DFT results

BiSb3Se6 (P21/m) was studied in r2SCAN+rVV10, harmonic, where its lowest Γ-point optical phonon frequency (r2SCAN, negative if imaginary) equals 17 cm-1, its frequency of the top phonon branch at Γ at the r2SCAN level, ignoring LO-TO splitting equals 225 cm-1, its r2SCAN minimum phonon frequency ω_min over cell-doubling modes (< 0 if imaginary) equals 11 cm-1, its r2SCAN imaginary soft-mode frequency (most negative value, 0 if none) equals 0 cm-1, its phonon ω_max (r2SCAN+vdW) equals 229 cm-1 and its avg. phonon freq. (DFT, r2SCAN) equals 113 cm-1. hexagonal Y3InN2 (P63/mmc) (element: In, at: M) was studied in r2SCAN, harmonic, where its lowest Γ-point optical phonon frequency (r2SCAN, negative if imaginary) equals 43 cm-1, its frequency of the top phonon branch at Γ at the r2SCAN level, ignoring LO-TO splitting equals 473 cm-1, its r2SCAN minimum phonon frequency ω_min over cell-doubling modes (< 0 if imaginary) equals 25 cm-1, its r2SCAN imaginary soft-mode frequency (most negative value, 0 if none) equals 0 cm-1, its phonon cutoff frequency from r2SCAN equals 481 cm-1 and its avg. phonon freq. (DFT, r2SCAN) equals 233 cm-1.